Calculated properties

crystal & case & functional & remark & result \\
\hline
two-atom system of uncharged Na and Al in free space & interaction energy as a fraction of the bare internuclear repulsion, lowest state identified & scalar-relativistic r²SCAN & not checked against measurements & screening function χ at an internuclear separation of 0.35 Å 0.164; screening function χ at an internuclear separation of 0.4 Å 0.134; screening function χ at an internuclear separation of 0.45 Å 0.112; screening function χ at an internuclear separation of 0.5 Å 0.0967; screening function χ at an internuclear separation of 0.6 Å 0.0761; screening function χ at an internuclear separation of 0.7 Å 0.0536 \\
two-atom system of uncharged He and In in free space & interaction energy as a fraction of the bare internuclear repulsion, lowest state identified & scalar-relativistic r²SCAN & not checked against measurements & screening function χ at an internuclear separation of 1.3 Å 0.00621; screening function χ at an internuclear separation of 1.4 Å 0.00459; screening function χ at an internuclear separation of 1.5 Å 0.00342; screening function χ at an internuclear separation of 1.6 Å 0.00258; screening function χ at an internuclear separation of 1.8 Å 0.00149; screening function χ at an internuclear separation of 2 Å 0.000876 \\